According to HSE06, LaGa in C2/c has a near-Fermi-level density of states (DOS, window half-width ≈ 0.4 eV) of 0.706 states/eV per atom.
At the HISS level, Mn2AlGa5 in C222 shows a near-Fermi-level density of states (DOS, window half-width ≈ 0.4 eV) of 0.317 states/eV per atom, a spin polarization around the Fermi energy of -5.32 % and a highest spin magnetic moment among all atomic sites of 4.364 μB.